First-principles data

With PBEsol ΔSCF on r2SCAN+rVV10 geometries, we obtain for a Si atom (in C8H21N2Si; bonded to 2 H and 2 N, and to 2 W of the surface) of reacted SiH2(NEt2)2 (split into C8H21N2Si (on W) and H (on W)) on clean W(110) (coverage 0.67 per nm²) (remark: its lab check passed, but had no case like this; other products may be lower) a binding energy of the Si 2p3/2 photoemission line (zero at the Fermi level, calibrated using one measured line) of 100.66 eV.